{"formula": "bare, unpassivated (100) TiN", "case": "C atom (in C2H6N; bonded to 3 H and N; one of 2 alike) of the adsorbed product of the step Zr(NMe2)4 → Zr(NMe2)3* + NMe2*, adsorption density 0.86 nm⁻²", "xc": "RPBE ΔSCF on r2SCAN+rVV10 geometries", "remark": "its lab check passed, but had no case like this; the program warned about the relaxation's electronic state; the product may have lower forms; the hole is probably overscreened in this small cell", "core-level C 1s binding energy (from the Fermi level, calibrated to one measured line) [eV]": 286.07}
{"formula": "TMS-functionalized α-cristobalite SiO2(101) with 2.4 O-TMS and 2.4 OH per nm²", "case": "C atom (in a molecule with no bond to the surface; bonded to 3 C and Hf; one of 2 alike) of intact adsorbed Hf(MeCp)2Me(OMe), adsorption density 0.61 nm⁻²", "xc": "r2SCAN ΔSCF on r2SCAN+rVV10 geometries", "remark": "its lab check passed, but had no case like this; one of several forms of this termination", "core-level C 1s binding energy (from the vacuum level of the adsorbate-free surface, calibrated to one measured line) [eV]": 289.10}
{"formula": "bare (0001) face of beta-Si3N4", "case": "C atom (bonded to 3 H and C; 2.6 Å above the adsorbate-free surface's top heavy atom) of intact adsorbed AlEt3, adsorption density 0.67 nm⁻²", "xc": "HSE06 ΔSCF on r2SCAN+rVV10 geometries", "remark": "its lab check passed, but had no case like this; the surface is metastable, as it has a lower form; at best metastable, as a reacted form is lower", "core-level C 1s binding energy (from the vacuum level of the adsorbate-free surface, calibrated to one measured line) [eV]": 290.91}
{"formula": "zinc-blende ZnS(110) with mixed molecular and dissociated H2S, one per top Zn, one third as SH and H", "case": "C atom (in C2H5Zn; bonded to 2 H, C and Zn) of the adsorbed product of the step S-H* + ZnEt2 → S-ZnEt* + C2H6, adsorption density 0.82 nm⁻²", "xc": "PBEsol ΔSCF on r2SCAN+rVV10 geometries", "remark": "its lab check passed, but had no case like this; the surface is metastable, as it has a lower form; the product may have lower forms", "core-level C 1s binding energy (from the vacuum level of the adsorbate-free surface, calibrated to one measured line) [eV]": 287.64}
{"formula": "bare W(110) surface", "case": "C atom (bonded to 2 H, C and Al, and to W of the surface; C-C 1.53 Å, C-Al 1.99 Å, C-surface W 2.77 Å; one of 2 alike) of intact adsorbed AlEt3, adsorption density 0.88 nm⁻²", "xc": "PBEsol ΔSCF on r2SCAN+rVV10 geometries", "remark": "its lab check passed, but had no case like this; at best metastable, as a reacted form is lower", "core-level C 1s binding energy (from the Fermi level, calibrated to one measured line) [eV]": 283.67}
{"formula": "hydroxylated w-ZnO(0001) with a bridging OH coverage of 5.6 nm⁻²", "case": "C atom (in C2H7OSn; bonded to 3 H and Sn; one of 2 alike) of the adsorbed product of the step O-SnMe3* + H2O → O-SnMe2(OH)* + CH4 (earlier: SnMe4 binds at O-H and loses Me as CH4), adsorption density 0.92 nm⁻²", "xc": "HSE06 ΔSCF on r2SCAN+rVV10 geometries", "remark": "its lab check passed, but had no case like this; the slab has an unscreened polarization field; the slab's own field lowers the top's lines by roughly 0.2 eV against the substrate's; the product may have lower forms", "core-level C 1s binding energy (from the vacuum level of the adsorbate-free surface, calibrated to one measured line) [eV]": 288.06}
{"formula": "bare Ru(0001)", "case": "C atom (bonded to 3 H and C; one of 3 alike) of intact adsorbed tBuOH, coverage 0.99 per nm²", "xc": "PBEsol ΔSCF on r2SCAN+rVV10 geometries", "remark": "its lab check passed, but had no case like this", "core-level C 1s binding energy (from the Fermi level, calibrated to one measured line) [eV]": 284.48}
{"formula": "bare Pd(111) surface", "case": "C atom (bonded to O and 2 C, and to Pd of the surface; C-O 1.35 Å, C-C 1.43 to 1.52 Å, C-surface Pd 2.16 Å) of intact adsorbed hexafluoroacetylacetone (enol), adsorption density 0.95 nm⁻²", "xc": "r2SCAN ΔSCF on r2SCAN+rVV10 geometries", "remark": "its lab check passed, but had no case like this", "core-level C 1s binding energy (from the Fermi level, calibrated to one measured line) [eV]": 285.93}
{"formula": "hydroxylated β-Ga2O3(010) surface with 5.8 terminal and 5.8 bridging OH groups per nm²", "case": "C atom (in C2H6GaO; bonded to 3 H and C) of the adsorbed product of the step O-GaEt2* + H2O → O-GaEt(OH)* + C2H6 (earlier: GaEt3 binds at O-H and loses Et as C2H6), adsorption density 0.73 nm⁻²", "xc": "r2SCAN ΔSCF on r2SCAN+rVV10 geometries", "remark": "its lab check passed, but had no case like this; the product may have lower forms", "core-level C 1s binding energy (from the vacuum level of the adsorbate-free surface, calibrated to one measured line) [eV]": 290.03}
{"formula": "bare 4H-polytype SiC(11-20)", "case": "surface C atom (bonded to 3 Si, and to C of the adsorbate; 0.1 Å above the adsorbate-free surface's top heavy atom) beside intact adsorbed acetylacetone (enol), adsorption density 0.93 nm⁻²", "xc": "r2SCAN ΔSCF on r2SCAN+rVV10 geometries", "remark": "at best metastable, as a reacted form is lower", "core-level C 1s binding energy (from the vacuum level of the adsorbate-free surface, calibrated to one measured line) [eV]": 288.90, "core-level C 1s binding-energy shift (relative to the substrate's own line) [eV]": 1.09, "initial-state part of the C 1s shift (relative to the substrate's own line) [eV]": 1.08, "final-state (screening) part of the C 1s shift (relative to the substrate's own line) [eV]": 0.01}
{"formula": "bare monoclinic HfO2(-111)", "case": "C atom (in C4H9O; bonded to 3 H and C; one of 3 alike) of reacted tBuOH (split into C4H9O (on Hf) and H (on O)), coverage 0.76 per nm²", "xc": "PBEsol ΔSCF on r2SCAN+rVV10 geometries", "remark": "its lab check passed, but had no case like this; other products may be lower", "core-level C 1s binding energy (from the vacuum level of the adsorbate-free surface, calibrated to one measured line) [eV]": 289.97}
{"formula": "bare C54-TiSi2(001)", "case": "C atom (bonded to 3 H and N; C-N 1.43 Å) of intact adsorbed W(NtBu)2(NMe2)2, coverage 0.64 per nm²", "xc": "r2SCAN ΔSCF on r2SCAN+rVV10 geometries", "remark": "its lab check passed, but had no case like this; the thin slab distorts; the surface is metastable, as it has a lower form; partly dissociated, with a bond stretched by over 18%; a bond of the surface opens", "core-level C 1s binding energy (from the Fermi level, calibrated to one measured line) [eV]": 285.57}
{"formula": "surface-hydroxylated bixbyite-structured Y2O3(111) bearing 3.1 bridge-bonded OH per nm²", "case": "C atom (in C2H5S; bonded to 2 H, C and S) of reacted EtSH (split into C2H5S (on Y) and H (on O)), adsorption density 0.52 nm⁻²", "xc": "HSE06 ΔSCF on r2SCAN+rVV10 geometries", "remark": "its lab check passed, but had no case like this; other products may be lower", "core-level C 1s binding energy (from the vacuum level of the adsorbate-free surface, calibrated to one measured line) [eV]": 289.33}
{"formula": "bare, unpassivated (10-10) GaN", "case": "C atom (bonded to O and 2 C, and to N of the surface) of intact adsorbed acetylacetone (enol), adsorption density 1.01 nm⁻²", "xc": "PBEsol ΔSCF on r2SCAN+rVV10 geometries", "remark": "its lab check passed, but had no case like this; at best metastable, as a reacted form is lower", "core-level C 1s binding energy (from the vacuum level of the adsorbate-free surface, calibrated to one measured line) [eV]": 292.28}
{"formula": "clean Si(100)-p(2×2) with buckled dimers", "case": "C atom (bonded to 2 H, N and C; C-N 1.50 Å, C-C 1.52 Å; one of 2 alike) of intact adsorbed Hf(NEtMe)4, adsorption density 0.42 nm⁻²", "xc": "PBEsol ΔSCF on r2SCAN+rVV10 geometries", "remark": "its lab check passed, but had no case like this", "core-level C 1s binding energy (from the vacuum level of the adsorbate-free surface, calibrated to one measured line) [eV]": 290.81}
{"formula": "hydrogen-free diamond(100) (2×1) symmetric-dimer surface", "case": "C atom (bonded to 3 H and C; C-C 1.51 Å) of intact adsorbed acetylacetone (enol), adsorption density 0.99 nm⁻²", "xc": "PBEsol ΔSCF on r2SCAN+rVV10 geometries", "remark": "at best metastable, as a reacted form is lower", "core-level C 1s binding energy (from the vacuum level of the adsorbate-free surface, calibrated to one measured line) [eV]": 289.71, "core-level C 1s binding-energy shift (relative to the substrate's own line) [eV]": -1.35}
{"formula": "bare α-Al2O3 (1-102) substrate", "case": "C atom (bonded to O and 2 C; one of 2 alike) of intact adsorbed acetylacetone (enol), adsorption density 0.82 nm⁻²", "xc": "r2SCAN ΔSCF on r2SCAN+rVV10 geometries", "remark": "at best metastable, as a reacted form is lower; less sure, as electrons probably drifted into a level that the hole pulls down", "core-level C 1s binding energy (from the vacuum level of the adsorbate-free surface, calibrated to one measured line) [eV]": 293.22}
{"formula": "bare Rh(111)", "case": "C atom (in CO; bonded to O, and to 3 Rh of the surface) of the adsorbed product of the step Ni(CO)4 → Ni(CO)3* + CO*, coverage 1.01 per nm²", "xc": "r2SCAN ΔSCF on r2SCAN+rVV10 geometries", "remark": "its lab check passed, but had no case like this; the product may have lower forms", "core-level C 1s binding energy (from the Fermi level, calibrated to one measured line) [eV]": 285.25}
{"formula": "bare Cu(111) surface", "case": "C atom (bonded to 3 H and N; one of 4 alike) of intact adsorbed Hf(NEtMe)4, adsorption density 0.67 nm⁻²", "xc": "RPBE ΔSCF on r2SCAN+rVV10 geometries", "remark": "its lab check passed, but had no case like this", "core-level C 1s binding energy (from the Fermi level, calibrated to one measured line) [eV]": 285.31}
{"formula": "bixbyite-phase In2O3 (111) surface after fluorination (3.4 × 10¹⁴ bridging F atoms/cm²)", "case": "C atom (in C5H7O2; bonded to H and 2 C) of reacted acetylacetone (enol) (split into C5H7O2 (on In) and H (on O)), adsorption density 0.56 nm⁻²", "xc": "PBEsol ΔSCF on r2SCAN+rVV10 geometries", "remark": "its lab check passed, but had no case like this; other products may be lower", "core-level C 1s binding energy (from the vacuum level of the adsorbate-free surface, calibrated to one measured line) [eV]": 289.62}
{"formula": "bare, unpassivated NiSi(010) (space group No. 62, Pnma setting, b shortest)", "case": "C atom (bonded to 3 H and N; one of 8 alike) of intact adsorbed Sn(NMe2)4, adsorption density 0.44 nm⁻²", "xc": "PBEsol ΔSCF on r2SCAN+rVV10 geometries", "remark": "its lab check passed, but had no case like this; the thin slab distorts; the surface is metastable, as it has a lower form; at best metastable, as a reacted form is lower; a charge-transfer final state, so the main line may lie higher", "core-level C 1s binding energy (from the Fermi level, calibrated to one measured line) [eV]": 285.21}
{"formula": "bare (110)-oriented surface of rutile-structured TiO2", "case": "C atom (in C2H5Zn; bonded to 3 H and C) of the adsorbed product of the step ZnEt2 → ZnEt* + Et*, adsorption density 0.87 nm⁻²", "xc": "PBEsol ΔSCF on r2SCAN+rVV10 geometries", "remark": "its lab check passed, but had no case like this; the product may have lower forms", "core-level C 1s binding energy (from the vacuum level of the adsorbate-free surface, calibrated to one measured line) [eV]": 290.08}
{"formula": "bare, unpassivated (110) InP", "case": "C atom (bonded to O and 2 C, and to P of the surface) of intact adsorbed hexafluoroacetylacetone (enol), adsorption density 0.68 nm⁻²", "xc": "r2SCAN ΔSCF on r2SCAN+rVV10 geometries", "remark": "its lab check passed, but had no case like this", "core-level C 1s binding energy (from the vacuum level of the adsorbate-free surface, calibrated to one measured line) [eV]": 291.84}
{"formula": "bare Ta(110)", "case": "C atom (in C8H13Pt; bonded to 3 H and Pt, and to 2 Ta of the surface) of reacted Pt(MeCp)Me3 (split into C8H13Pt (on Ta) and CH3 (on Ta)), coverage 0.81 per nm²", "xc": "r2SCAN ΔSCF on r2SCAN+rVV10 geometries", "remark": "its lab check passed, but had no case like this; other products may be lower", "core-level C 1s binding energy (from the Fermi level, calibrated to one measured line) [eV]": 283.99}
{"formula": "hydroxyl-covered monoclinic ZrO2(-111) with a bridging OH density of 4.5 × 10¹⁴ cm⁻²", "case": "C atom (bonded to H and 2 C; one of 5 alike) of intact adsorbed benzaldehyde, adsorption density 0.75 nm⁻²", "xc": "HSE06 ΔSCF on r2SCAN+rVV10 geometries", "remark": "its lab check passed, but had no case like this; a bond of the surface opens", "core-level C 1s binding energy (from the vacuum level of the adsorbate-free surface, calibrated to one measured line) [eV]": 289.58}
{"formula": "bare Ti(0001) surface", "case": "C atom (in C4H10NSi; bonded to 2 H and Si, and to 3 Ti of the surface) of reacted SiMe2(NMe2)2 (split into C4H10NSi (on Ti), 2 × H (on Ti) and C2H6N (on Ti)), adsorption density 0.84 nm⁻²", "xc": "RPBE ΔSCF on r2SCAN+rVV10 geometries", "remark": "its lab check passed, but had no case like this; other products may be lower", "core-level C 1s binding energy (from the Fermi level, calibrated to one measured line) [eV]": 283.74}
{"formula": "bare, unpassivated (110) RuAl", "case": "C atom (bonded to H and 2 C, and to 2 Ru of the surface) of intact adsorbed CoCp2, adsorption density 1.00 nm⁻²", "xc": "RPBE ΔSCF on r2SCAN+rVV10 geometries", "remark": "its lab check passed, but had no case like this; partly dissociated, with a bond stretched by over 18%; may be in another magnetic state; at best metastable, as a reacted form is lower", "core-level C 1s binding energy (from the Fermi level, calibrated to one measured line) [eV]": 284.78}
{"formula": "bare, unpassivated (100) MgO", "case": "C atom (in a molecule with no bond to the surface; bonded to 2 H and 2 C; one of 2 alike) of intact adsorbed Ru(EtCp)2, adsorption density 0.71 nm⁻²", "xc": "HSE06 ΔSCF on r2SCAN+rVV10 geometries", "remark": "its lab check passed, but had no case like this", "core-level C 1s binding energy (from the vacuum level of the adsorbate-free surface, calibrated to one measured line) [eV]": 289.88}
{"formula": "OH- and H-passivated Ge(100)-2×1 (one of each per dimer, OH lining one side of the row and H the other)", "case": "C atom (in C9H21O3Ti; bonded to 3 H and C; one of 6 alike) of the adsorbed product of the step O-H* + Ti(OiPr)4 → O-Ti(OiPr)3* + iPrOH, adsorption density 0.78 nm⁻²", "xc": "PBEsol ΔSCF on r2SCAN+rVV10 geometries", "remark": "its lab check passed, but had no case like this; the product may have lower forms", "core-level C 1s binding energy (from the vacuum level of the adsorbate-free surface, calibrated to one measured line) [eV]": 289.47}
{"formula": "bare, unpassivated (111) Cu2O", "case": "C atom (bonded to 2 O and C) of intact adsorbed acetic acid, adsorption density 0.81 nm⁻²", "xc": "PBEsol ΔSCF on r2SCAN+rVV10 geometries", "remark": "its lab check passed, but had no case like this; another termination may be more stable; the surface is metastable, as it has a lower form; includes a rearrangement of the slab; less sure, as electrons probably drifted into a level that the hole pulls down", "core-level C 1s binding energy (from the vacuum level of the adsorbate-free surface, calibrated to one measured line) [eV]": 293.33}
{"formula": "hydroxylated rutile SnO2(110) slab, 4.7 terminal OH and 4.7 μ-OH per nm²", "case": "C atom (in C2H3O2; bonded to 2 O and C) of the adsorbed product of the step OH* + AcOH → OAc* + H2O, adsorption density 0.78 nm⁻²", "xc": "HSE06 ΔSCF on r2SCAN+rVV10 geometries", "remark": "its lab check passed, but had no case like this; the product may have lower forms", "core-level C 1s binding energy (from the vacuum level of the adsorbate-free surface, calibrated to one measured line) [eV]": 294.22}
{"formula": "bare, unpassivated (110) In0.5Ga0.5As", "case": "C atom (bonded to 3 H and N; one of 4 alike) of intact adsorbed SiMe2(NMe2)2, adsorption density 0.69 nm⁻²", "xc": "r2SCAN ΔSCF on r2SCAN+rVV10 geometries", "remark": "its lab check passed, but had no case like this; the alloy is an ordered stand-in", "core-level C 1s binding energy (from the vacuum level of the adsorbate-free surface, calibrated to one measured line) [eV]": 290.84}